Simulation summary

formula  case  theory  remark  ΔE of the passivation reaction with Cl₂ molecules as reference, EF = midgap of a-InGaZnO₄ (ΔE < 0 exothermic) [eV]  E_reaction (passivation by HCl, −1/2 H₂) at EF = E_midgap of a-InGaZnO₄, negative for exothermic [eV]
an O vacancy with added Cl near the interface of amorphous SiO2 on amorphous InGaZnO4  1.2 Å into the amorphous InGaZnO4 from interface 2  hybrid DFT (HSE06)  one site in one model; includes a wider rearrangement of the stack; a lower structure may be missing; not checked against measurements  -1.47  -0.49
near-interfacial V_O defect with one Cl atom added, a-Al₂O₃ on a-InGaZnO₄  0.4 Å into the a-Al₂O₃ from interface 2  DFT (r2SCAN)  one site in one model; includes a wider rearrangement of the stack; an unsure charge correction; a lower structure may be missing; not checked against measurements  0.39  1.36